r2SCAN+rVV10 gives the (100) facet of AlN3Sr3 in Cmce a specific surface energy of 0.84 J/m2.

r2SCAN+rVV10 predicts that the (105) facet of Hg3S2Se4Zn3 in I-42d (remark: perhaps lowered by a distortion) has a specific surface energy of 0.52 J/m2.

r2SCAN+U+rVV10 gives the (201) surface of LiCrF6 in Pna21 (remark: may be polar) a specific surface energy of 0.17 J/m2.

r²SCAN gives the (01-12) facet of BaHf2O6Pb in R3 a specific surface energy of 1.09 J/m2.